First-principles data

r2SCAN+SOC predicts that the HgZn2Te3(010) surface (space group Cc) (19.8 Å film) (remark: doubtful: it includes the strain energy of another functional's geometry) has a surface energy of 0.24 J/m².
PBEsol predicts that the InAl3AsSb3(010) surface (space group Cm) (4.3 Å film) has a computed band gap of 1.43 eV.